Calculated properties

Crystal & Space group & System & Method & Remark & Result \\
\hline
cubic BN & F-43m & helium at an interstitial site, at the lowest point of the migration energy curve & r²SCAN & not checked against measurements & isotropic principal value of the elastic dipole (positive if it expands the crystal) (charge 0) 9.9 eV \\
diamond-cubic Ge & Fd-3m & vanadium (V, which isn't a vacancy) on Ge's site, in its lowest form at each charge & r²SCAN & - & isotropic principal value of the elastic dipole (positive if it expands the crystal) (charge -1, Fermi level at the valence band top) 2.0 eV \\
zinc blende GaP & F-43m & helium at an interstitial site, at the lowest point of the migration energy curve & HSE & not checked against measurements & isotropic principal value of the elastic dipole (positive if it expands the crystal) (charge 0) 2.3 eV \\
sphalerite ZnSe & - & lead substituting for zinc, lowest-energy structure taken separately for each charge & r²SCAN & not checked against measurements & isotropic principal value of the elastic dipole (positive if it expands the crystal) (charge +2, Fermi level at the valence band top) 10.5 eV \\
zinc blende ZnS & - & cobalt at an interstitial site, at the lowest point of the migration energy curve & HSE & not checked against measurements & isotropic principal value of the elastic dipole (positive if it expands the crystal) (charge +1, Fermi level at the valence band top) 3.9 eV \\
zinc-blende InP & F-43m & Zr on In's site, in its lowest form at each charge & DD-r2SCAN & - & isotropic principal value of the elastic dipole (positive if it expands the crystal) (charge +1, Fermi level at the valence band top) 1.7 eV \\
zinc-blende GaAs & F-43m & Sb on Ga's site, in its lowest form at each charge & HSE & - & isotropic principal value of the elastic dipole (positive if it expands the crystal) (charge +1, Fermi level at the valence band top) 8.1 eV \\